Simulation summary

crystal & symmetry & system & method & lattice thermal cond. κ_latt ∥ c (T = 300 K, HSE06, Boltzmann eq.) [W/mK] \\
\hline
LaTlS2 & R-3m & temperature: 300 & HSE06 & 0.57 \\